First-principles data

a-SiO2 slab with 4.1 surface OH per nm², reaction O-H* + HfCl4 → O-HfCl3* + HCl at a full inhibitor layer of pivalic acid (bound by tBuCOOH + OH* → C5H9O2* + H2O; 2.8 per nm²), 10 Pa gas pressure, 1.45 nm² cell by transition-state theory on r2SCAN+rVV10 (remark: not checked against measurements; one patch of a glass that a learned potential made; the slab has a lower form; with estimated vibrations) => Arrhenius activation energy at 250 °C, relative to the adsorbed state 0.63 eV, log10(ν / s⁻¹) of the reaction out of the adsorbed state at 250 °C 13.1, log10[k(250 °C)/s⁻¹] for the adsorbed precursor state reacting 7.0, log10(k_−1/s⁻¹) for the reverse step at 250 °C 11.4, log10 of the reaction probability at 250 °C -0.4
a-Al2O3 slab with 7.2 surface OH per nm², reaction [C6H6N]* + W(CO)6 → [C6H6N]W(CO)5* + CO at a full inhibitor layer of aniline (bound by aniline + OH* → C6H6N* + H2O; 4.5 per nm²), 10 Pa gas pressure, 1.11 nm² cell by transition-state theory on optB88-vdW//r2SCAN+rVV10 (remark: not checked against measurements; a structure isn't fully relaxed; from a constrained structure, not a true saddle; one patch of a glass that a learned potential made; the slab has a lower form; with estimated vibrations) => Arrhenius activation energy at 250 °C, relative to the adsorbed state 4.94 eV, log10[k(250 °C)/s⁻¹] for the adsorbed precursor state reacting -35.5, log10 of the reaction probability at 250 °C -48.5
clean W(110), reaction [CH3S]* + Mo(CO)6 → [CH3S]Mo(CO)5* + CO at a full inhibitor layer of methanethiol (bound by MeSH → CH3S* + ½ H2; 8.1 per nm²), 10 Pa gas pressure, 1.48 nm² cell by transition-state theory on rev-vdW-DF2//r2SCAN+rVV10 (remark: not checked against measurements; a higher saddle may lie on the way; from a constrained structure, not a true saddle; with estimated vibrations) => Arrhenius activation energy at 250 °C, relative to the adsorbed state 3.02 eV, log10[k(250 °C)/s⁻¹] for the adsorbed precursor state reacting -19.2, log10 of the reaction probability at 250 °C -33.4
a-HfO2 slab with 6.7 surface OH per nm², reaction [C4H9S]* + HfCp2Cl2 → Cl* + [C4H9S]Hf(C5H5)2Cl (HfCp2Cl2 = dichlorobis(cyclopentadienyl)hafnium) at a full inhibitor layer of butanethiol (bound by BuSH + OH* → C4H9S* + H2O; 3.3 per nm²), 10 Pa gas pressure, 1.19 nm² cell by transition-state theory on r2SCAN+rVV10 (remark: not checked against measurements; an unconfirmed saddle; one patch of a glass that a learned potential made; with estimated vibrations) => Arrhenius activation energy at 250 °C, relative to the adsorbed state 0.87 eV, log10(ν / s⁻¹) of the reaction out of the adsorbed state at 250 °C 11.4, log10[k(250 °C)/s⁻¹] for the adsorbed precursor state reacting 3.0, log10(k_−1/s⁻¹) for the reverse step at 250 °C 9.3, log10 of the reaction probability at 250 °C -7.7
bare TiN(100), reaction acetone → C3H5O* + H* (by C-H scission, on the surface's metal atoms), 1.16 nm² cell, gas at 10 Pa by transition-state theory on optB88-vdW//r2SCAN+rVV10 (remark: r2SCAN+rVV10 missed its lab check on sticking probabilities) => Arrhenius activation energy at 250 °C, relative to the adsorbed state 0.89 eV, log10[k(250 °C)/s⁻¹] for the adsorbed precursor state reacting 5.6, log10(k_−1/s⁻¹) for the reverse step at 250 °C 4.8, log10 of the reaction probability at 250 °C -2.7
bare Ru(0001), reaction C2H3O2* + NH3 → AcOH + NH2* at a full inhibitor layer of acetic acid (bound by AcOH → C2H3O2* + ½ H2; 7.6 per nm²), 1.57 nm² cell, gas at 10 Pa by transition-state theory on optB88-vdW//r2SCAN+rVV10 (remark: r2SCAN+rVV10 missed its lab check on layers' densities and losses; includes a rearrangement of the surface) => Arrhenius activation energy at 250 °C, relative to the adsorbed state 1.24 eV, log10[k(250 °C)/s⁻¹] for the adsorbed precursor state reacting 1.9
amorphous Si3N4 film surface with NH2 and NH site densities of 4.3 and 4.3 nm⁻², respectively, reaction NH2* + Hhfac → hfac* + NH3 (Hhfac = hexafluoroacetylacetone (enol)), 10 Pa gas pressure, 1.16 nm² cell by transition-state theory on HSE06-D3(BJ)//r2SCAN+rVV10 (remark: r2SCAN+rVV10 missed its lab check on sticking probabilities; a lower path may exist; its edge-sharing tetrahedra may be unusually reactive; one patch of a glass that a learned potential made; the slab has a lower form) => Arrhenius activation energy at 250 °C, relative to the adsorbed state 0.80 eV, log10[k(250 °C)/s⁻¹] for the adsorbed precursor state reacting 5.1, log10(k_−1/s⁻¹) for the reverse step at 250 °C 4.1, log10 of the reaction probability at 250 °C -6.8
clean Cu(111), reaction [C4H9O3P]H* + Hf(NEtMe)4 → [C4H9O3P]Hf(NEtMe)3* + HNEtMe (Hf(NEtMe)4 = tetrakis(ethylmethylamido)hafnium) at a full inhibitor layer of butylphosphonic acid (bound by BuPO3H2 → PC4H10O3* + ½ H2; 5.4 per nm²), less one molecule per cell,, 10 Pa gas pressure, 1.48 nm² cell by transition-state theory on rev-vdW-DF2//r2SCAN+rVV10 (remark: not checked against measurements; an unconfirmed saddle; the reference layer relaxed to a lower form; with estimated vibrations) => Arrhenius activation energy at 250 °C, relative to the adsorbed state 1.79 eV, log10[k(250 °C)/s⁻¹] for the adsorbed precursor state reacting -6.3, log10 of the reaction probability at 250 °C -22.6